At the RPA, on RPBE's structures level, the orthorhombic Nb1 Si1(111) surface [Cmcm, no. 63] (sites: 1) shows a hydrogen adsorption energy in the random phase approximation of 0.09 eV, a nitrogen adsorption energy in the random phase approximation of -0.24 eV and a RPA adsorption energy of H relative to that of N of 0.33 eV.
According to r²SCAN, cubic H6 Na1 Os1 Y1 [F4̄3m, no. 216] has a total magnetic moment per atom of 0.0 Bohr magnetons per atom.
At the HSE level, ilmenite CdSnO3 [R-3] shows a computed direct band gap of 2.92 eV. Measurements on it find a band gap of 3.07 eV (ilmenite).
According to r²SCAN, orthorhombic rubidium gadolinium bis(molybdate) [Pbcn, no. 60] has a bulk elastic modulus of 33 GPa.
According to r²SCAN, orthorhombic Ge23 N24 Sn1 V72 [Fmm2, no. 42] has a density of 6.77 g/cm³, a ΔE vs. competing phases of 20 meV per atom, a cohesive energy per atom of 5.33 eV per atom and a DOS at the Fermi level of 0.59 per eV per atom.
At the r²SCAN level, monoclinic C2 Te1 Tm2 [C2/c, no. 15] shows a density of 8.49 g/cm³, a ΔE vs. competing phases of 2 meV per atom and a DOS at the Fermi level of 0.19 per eV per atom.
At the r2SCAN+rVV10 level, NaPb3Cl7 [Cmcm] shows a rigidity modulus of 9 GPa and a Young's modulus E of 26 GPa.
At the r²SCAN level, D03 TbMg₃ (remark: 4f moments left out) shows a total magnetic moment per atom of 0.0 Bohr magnetons per atom.
According to r²SCAN, Ti4NiSi4 [Pnma] has a volume per atom of 14 Å³/atom.
According to r²SCAN, the monoclinic Cl1 O3 Sm1 Ti1(001) surface [C2/m, no. 12] has a specific surface energy of 0.3 J m⁻².
According to r²SCAN, orthorhombic indium(III) molybdate has a formation energy from the elements of -2.0 eV per atom.
At the r²SCAN level, the tetragonal Sb1 Sc1 Zr2(110) surface [I4̄, no. 82] shows a work function Φ of 3.2 eV.
At the r2SCAN+rVV10 level, tetragonal copper aluminium ditelluride [I4̄2d, no. 122] shows an effective static dielectric constant seen by a point charge of 10.1.
According to r²SCAN, the orthorhombic In1 Ir1 Mg1(010) surface [Pmmm, no. 47] has a work function Φ of 3.6 eV.
At the r²SCAN level, Ca2Al3Si [R-3m] shows a rigidity modulus of 50 GPa and a Young's modulus E of 120 GPa.
According to r2SCAN+U, monoclinic Cr1 O8 V1 W2 [C2/m, no. 12] has a rigidity modulus of 113 GPa and a Young's modulus E of 292 GPa.
According to r2SCAN+U ΔSCF, scaled to measurement, monoclinic F1 K1 O10 Si4 Sr2 [P2₁/c, no. 14] has an estimated E_abs (Ce³⁺, lowest 4f→5d) of 3.85 eV.
At the r²SCAN level, hydrogen in an interstitial position in monoclinic Ba2 O5 Y2 [C2/m, no. 12] (remark: may include the filling of a band) shows an Eb of one added H atom of -1.66 eV.
At the r²SCAN level, orthorhombic Mn1 Sn2 Y1 [Pbam, no. 55] shows a rigidity modulus of 43 GPa and a Young's modulus E of 106 GPa.
At the HSE level, triclinic O48 P16 Ru1 Sn3 Zn4 [P1, no. 1] shows a computed direct band gap of 3.96 eV.
According to B3LYP, Ba7NiW8O32 [P1] (remark: the magnetic order is undecided) has a max. atomic moment of 1.66 μB and a magnetization of 0.03 T.
According to r²SCAN, Pt3Bi2Se2 [I213] has a density of 12.09 g/cm³, a ΔE vs. competing phases of 22 meV per atom, a cohesive energy per atom of 4.15 eV per atom and a DOS at the Fermi level of 0.22 per eV per atom.
At the r2SCAN, against HSE06's band edges level, chromium at the tin position in tetragonal ordered CdSn₀.₅Si₀.₅P₂ [I4̄, no. 82] shows a donor energy level below the bottom of the conduction band of 1.79 eV, an acceptor charge transition level referenced to the VBM of 1.11 eV and a distance of the deepest charge transition level from the closer band edge of 0.84 eV.
According to r2SCAN+rVV10, cubic Cl15 Co1 Zr6 [Im3̄m, no. 229] has a bulk elastic modulus of 38 GPa.
At the the study of a defect (r2SCAN+rVV10, along one configuration coordinate) level, antimony at the selenium position in rhombohedral ordered MgSe₀.₇₅S₀.₂₅ [R3m, no. 160] shows a full width at half-maximum (FWHM) of the defect-related PL band at room temperature of 0.43 eV and a total Huang-Rhys (HR) factor of the defect centre of 16.9.
At the r²SCAN level, cubic Co7 Mn1 Pd24 [Pm3̄m, no. 221] shows a density of 10.96 g/cm³, a ΔE vs. competing phases of 31 meV per atom, a cohesive energy per atom of 4.25 eV per atom and a DOS at the Fermi level of 1.14 per eV per atom.
At the an optimally tuned hybrid (PBE-based) level, monoclinic palladium(II) selenite [C2/m, no. 12] shows an optimally tuned short-range exact-exchange fraction of 24.0 % and a spread of the WF selected for tuning of 0.96 Å².
According to r²SCAN, a neutral nitrogen-site vacancy in orthorhombic Hf3 N2 O3 [Cmcm, no. 63] has a vacancy-induced Δμ_tot of 1 μB.
At the r²SCAN level, orthorhombic Al10 Ce1 Fe2 [Cmcm, no. 63] shows a density of 4.27 g/cm³, a ΔE vs. competing phases of -5 meV per atom, a cohesive energy per atom of 4.09 eV per atom and a DOS at the Fermi level of 0.25 per eV per atom.
According to GGA-PBEsol, the monoclinic Rh3 Sb2 Sr1(113̄) surface [C2/m, no. 12] has a specific surface energy of 1.1 J m⁻².
At the r2SCAN+rVV10 level, cubic Ba7 O8 Y1 [Fm3̄m, no. 225] shows a bulk elastic modulus of 88 GPa.
According to RPBE, the (11-21) surface of Zr3O [P6322] has a RPBE-calculated hydrogen adsorption energy ΔE_H* of -1.06 eV.